orthorhombic LaSi₂P₆ in Cmc2₁, no. 36, (110) facet, outermost layer 2 P, subsurface SiP₂, from the bulk band edges
functional: HSE06
electron affinity: 3.88 eV

trigonal cuprous phosphate (Cu₃PO₄) in P3̄m1, no. 164, (101̄2) facet, outermost layer 2 O (out of Cu₂O₂), subsurface Cu, P, half a plane of O, 2 Cu (out of Cu₂O₂) and O, from the bulk band edges
functional: r2SCAN
electron affinity: 4.65 eV